Computed values

r2SCAN shifted to the HSE06 gap predicts that SrHfO3 (R-3c) has an energy at which direct absorption first reaches 1 per micrometre of 5.96 eV, a computed onset–gap separation (E_onset − E_gap) of 0.19 eV, an energy at which direct absorption first reaches 10 per micrometre of 6.33 eV, an absorption coefficient at 589 nm from direct transitions of 0.00 per μm and a photovoltaic efficiency limit of a 0.5 μm film from direct optical transitions of 0.0 %.